Computed values

wurtzite aluminum nitride, Hf-Zr pair (Hf_Al–Zr_Al), charge +1, spin 1/2, about C1 symmetry, nucleus: N with 2 Al at 1.85 to 1.87 Å, 1 Hf at 2.04 Å and 1 Zr at 2.08 Å, 2.08 Å from the atom with the most spin | PBEsol on HSE06 geometries | isotropic hyperfine parameter A_iso of ¹⁴N: -0.57 MHz | axial part b of the ¹⁴N hyperfine interaction (A∥ = a_iso + 2b): 2.31 MHz | ¹⁴N nuclear quadrupole coupling constant: 0.86 MHz | ∫(ρ↑ − ρ↓) dV over the atom's Voronoi cell: 0.071 electrons
wurtzite GaN [P63mc], Li on Ga's site next to P on N's site, charge +1, spin 1/2, about C1 symmetry, nucleus: N with 1 P at 1.75 Å, 2 Ga at 1.99 to 2.00 Å and 1 Li at 2.00 Å, 1.75 Å from the atom with the most spin | PBEsol on HSE06 geometries (remark: this charge is never the stable one) | isotropic hyperfine parameter A_iso of ¹⁴N: 0.62 MHz | axial part b of the ¹⁴N hyperfine interaction (A∥ = a_iso + 2b): 2.76 MHz | ¹⁴N nuclear quadrupole coupling constant: 2.73 MHz | ∫(ρ↑ − ρ↓) dV over the atom's Voronoi cell: 0.053 electrons
β-silicon nitride [P63/m], C-Si pair (C_N–Si_N), charge +1, spin 1/2, on the N site with 3 Si at a mean 1.73 Å and the N site with 3 Si at a mean 1.73 Å, about C1 symmetry, nucleus: N with 3 Si at 1.69 to 1.75 Å, 3.04 Å from the atom with the most spin | hybrid DFT (HSE06) (remark: this charge is never the stable one) | isotropic hyperfine parameter A_iso of ¹⁴N: 19.0 MHz | axial part b of the ¹⁴N hyperfine interaction (A∥ = a_iso + 2b): 4.99 MHz | ¹⁴N nuclear quadrupole coupling constant: -1.76 MHz | η_EFG: 0.08 | ∫(ρ↑ − ρ↓) dV over the atom's Voronoi cell: 0.091 electrons | s-orbital spin population in the atom's PAW sphere: 0.007 electrons
boron nitride [F-43m], antisite B on the N sublattice, charge +3, spin 1/2, about C1 symmetry, nucleus: N with 4 B at 1.55 to 1.58 Å, 2.02 Å from the atom with the most spin | DD-PBE0 on HSE06 geometries (remark: this charge is never the stable one) | isotropic hyperfine parameter A_iso of ¹⁴N: 30.0 MHz | axial part b of the ¹⁴N hyperfine interaction (A∥ = a_iso + 2b): 6.54 MHz | ¹⁴N nuclear quadrupole coupling constant: 0.80 MHz | ∫(ρ↑ − ρ↓) dV over the atom's Voronoi cell: 0.108 electrons